GeBr2 in Pnma | r2SCAN | εs: 22
Ho₂Zr₂O₇ in Fd-3m | r2SCAN | formation energy from the elements: -3.8 eV per atom
RbSm₂CuS₄ in Cmcm | r2SCAN | formation energy from the elements: -1.9 eV per atom
GaGeSe in P63mc | r2SCAN+rVV10 | ρ_calc: 5.09 g/cm³ | energy above the convex hull of competing phases: 8 meV atom⁻¹ | atomization energy per atom: 3.71 eV per atom
LiZrCd₂ in Fm-3m | r2SCAN | magnetic moment per atom: 0.0 μB/atom
Hg4TaCl6 in C2/m | r2SCAN+rVV10 | ρ_calc: 7.30 g/cm³ | atomization energy per atom: 2.77 eV per atom | density of states at the Fermi level: 0.125 per eV per atom
CuTlIn in F-43m | PBEsol | atomic volume: 22 A^3/atom
InSiTe₃ in P-31m | HSE06 | computed minimum direct band gap: 1.19 eV